adsorbed SiHOCH(CH₂N(CH₃)₂)(CH₃) on δ-Ni₂Si(100) (Ni termination, lattice parameters b < a < c); rev-vdW-DF2; Si–H bond distance in the adsorbate: 1.50 Å
SiHOC(CH₃)(CHC(CH₃)(O))* on mixed Ni/Si-terminated NiSi(111); rev-vdW-DF2; Si–H bond distance in the adsorbate: 1.50 Å
adsorption system SiHOC(CF₃)(CHC(CF₃)(O)) on ruthenium (0001); rev-vdW-DF2; Si–H bond distance in the adsorbate: 1.50 Å; max. C-F bond length (adsorbate): 1.38 Å
cyclo[C(CF3)CHC(CF3)OSiHO] adsorbed on Ir(111); rev-vdW-DF2; Si–H bond distance in the adsorbate: 1.48 Å
SiHN(C(CH₃)(NCH₃))(CH₃) adsorbed on the Si-terminated (111) surface of NiSi₂; rev-vdW-DF2; Si–H bond distance in the adsorbate: 1.50 Å
adsorbed Si₃H₈ on the Si-terminated (011) facet of PtSi (axes chosen so that b < a < c); rev-vdW-DF2; Si–H bond distance in the adsorbate: 1.50 Å; Si-Si bond length of the adsorbed species: 2.35 Å
cyclo[C(CH3)(SiH)CHCHCHCH] adsorbed on Sc/Si-terminated ScSi(010) (axes c < a < b); rev-vdW-DF2 (remark: the program warned about an electronic state); Si–H bond distance in the adsorbate: 1.60 Å
adsorption system SiHOC(CH₃)(CHC(CH₃)(O)) on rhodium (111); rev-vdW-DF2; Si–H bond distance in the adsorbate: 1.50 Å
SiH3Br adsorbed on Si-terminated TaSi2(10-12); rev-vdW-DF2; Si–H bond distance in the adsorbate: 1.49 Å; Si–Br bond distance in the adsorbate: 2.25 Å
SiHN(C(CH₃)(NCH(CH₃)₂))(CH(CH₃)₂)/Co(0001) adsorption system; rev-vdW-DF2; Si–H bond distance in the adsorbate: 1.72 Å